DFT results

gaseous GaHMeCl⁻, doublet, anion of: chlorohydrido(methyl)gallium
functional: ωB97X-D3(BJ)
centre-to-ligand Ga–H distance: 1.620 angstrom
R_Ga–C: 2.023 angstrom
R_Ga–Cl: 2.321 angstrom
C–Ga–Cl angle: 104 °
C–Ga–H angle: 114 °
Cl–Ga–H angle: 105 °

gaseous [GaH2(NEt2)]2
functional: PBE0-D3(BJ)
central-atom-to-ligand Ga-H distance: 1.557 angstrom
central-atom-to-ligand Ga-N distance: 2.017 angstrom
intrinsic atomic orbital charge on the central Ga: 0.49 e
Bader charge of the central Ga atom: 1.35 e
M–M distance, where M is the central atom: 2.879 angstrom

gaseous GaHF2
functional: PBE0-D3(BJ)
central-atom-to-ligand Ga-H distance: 1.519 angstrom
central-atom-to-ligand Ga-F distance: 1.732 angstrom
intrinsic atomic orbital charge on the central Ga: 1.27 e
Bader charge of the central Ga atom: 1.73 e

gaseous GaH(OtBu)⁻, singlet, anion of: (tert-butoxo)hydridogallium
functional: ωB97X-D3(BJ)
centre-to-ligand Ga–H distance: 1.745 angstrom
R_Ga–O: 1.918 angstrom
H–Ga–O angle: 98 °

gaseous GaH2(PH3), name: dihydrido(phosphine)gallium
functional: ωB97X-D3(BJ)
centre-to-ligand Ga–H distance: 1.579 angstrom
R_Ga–P: 2.465 angstrom
angle subtended at Ga by two H atoms: 123 °
H–Ga–P angle: 101 °

gaseous GaH(OH)⁻, singlet, anion of: hydrido(hydroxo)gallium
functional: ωB97X-D3(BJ)
centre-to-ligand Ga–H distance: 1.759 angstrom
R_Ga–O: 1.914 angstrom
H–Ga–O angle: 94 °

gaseous GaHEt2⁺, doublet, cation of: diethylhydridogallium
functional: ωB97X-D3(BJ)
centre-to-ligand Ga–H distance: 1.542 angstrom
min. Ga-C distance (centre to ligand): 1.937 angstrom
max. central atom-ligand distance d(Ga-C): 2.266 angstrom
angle subtended at Ga by two C atoms: 107 °
min ∠C-Ga-H: 101 °
maximum bond angle θ(C-Ga-H): 152 °

gaseous GaH(OH)2⁺, doublet, cation of: hydridodihydroxogallium
functional: ωB97X-D3(BJ)
centre-to-ligand Ga–H distance: 1.511 angstrom
centre-to-ligand Ga–O distance: 1.833 angstrom
H–Ga–O angle: 142 °
angle subtended at Ga by two O atoms: 76 °

gaseous GaH⁺, doublet, cation of: gallium monohydride
functional: ωB97X-D3(BJ)
R_Ga–H: 1.642 angstrom

gaseous GaH2⁻, singlet, anion of: gallium dihydride
functional: ωB97X-D3(BJ)
centre-to-ligand Ga–H distance: 1.705 angstrom
angle subtended at Ga by two H atoms: 94 °

gaseous GaH2(AsH3), name: (arsine)dihydridogallium
functional: ωB97X-D3(BJ)
centre-to-ligand Ga–H distance: 1.581 angstrom
R_Ga–As: 2.573 angstrom
As–Ga–H angle: 99 °
angle subtended at Ga by two H atoms: 122 °

gaseous [GaH2(OEt)]2
functional: PBE0-D3(BJ)
central-atom-to-ligand Ga-H distance: 1.551 angstrom
central-atom-to-ligand Ga-O distance: 1.948 angstrom
intrinsic atomic orbital charge on the central Ga: 0.68 e
Bader charge of the central Ga atom: 1.46 e
M–M distance, where M is the central atom: 2.939 angstrom